Simulation summary

crystal	symmetry	theory	Re ε<sub>r</sub> at 633 nm wavelength	imaginary dielectric function ε<sub>2</sub>(633 nm)
RhPdZnGa	P4mm	r2SCAN	-2.6	13
YPd<sub>2</sub>Zn intermetallic	P6<sub>3</sub>/mmc	r2SCAN	-4.6	8.9
Sc<sub>3</sub>Sn<sub>7</sub> intermetallic	Cmmm	r2SCAN	-9.2	27
Mg<sub>2</sub>Pd<sub>5</sub>Au intermetallic	Pbam	r2SCAN	-4.2	18
strontium silver antimonide Sr<sub>2</sub>AgSb	Amm2	r²SCAN+rVV10	3.0	14
yttrium scandium carbide Y<sub>2</sub>Sc<sub>2</sub>C<sub>3</sub>	C2/m	r2SCAN	6.4	11
ordered Pd<sub>3</sub>Sn<sub>0.75</sub>Si<sub>0.25</sub>	P4/mmm	r2SCAN	-9.9	37
Sr<sub>3</sub>ScZn<sub>4</sub> intermetallic	P4/mmm	r2SCAN	-4.2	10
Ca3RhSi3	Cmcm	r2SCAN	4.5	18
Rh<sub>5</sub>CuGa<sub>4</sub> intermetallic	P4/mmm	r2SCAN	0.65	19
Zr5ZnSb3	P63/mcm	r2SCAN	0.89	20
terbium silver arsenide TbAgAs<sub>2</sub>	Pnma	r2SCAN	12	19
BaPdAuZn intermetallic	R3m	r2SCAN	-6.8	8.8
Cu4Sn2S5	R-3m	r2SCAN	10	6.8
Ba<sub>3</sub>Ga<sub>2</sub>Pb<sub>2</sub> intermetallic	Immm	r2SCAN	6.9	22
Mn<sub>2</sub>Ni<sub>9</sub>Ga intermetallic	P4/mmm	r2SCAN	-3.2	30
cobalt silicide Co<sub>5</sub>Si	Cmmm	r2SCAN	-4.4	18
CrFe7	Fm-3m	r2SCAN	-4.2	22
BaMgAu<sub>2</sub> intermetallic	R-3m	r2SCAN	-4.8	11
CoPtSn<sub>4</sub> intermetallic	R-3m	r2SCAN	1.7	29
Ba3YbTa2O9	P-3m1	r2SCAN	3.5	2.1
Hf<sub>2</sub>FeZn intermetallic	P4/mmm	r2SCAN	5.4	16
Ti3VGe2C2	P3m1	r2SCAN	5.2	17
Sr2AuZnN	P21/m	r2SCAN	3.2	4.3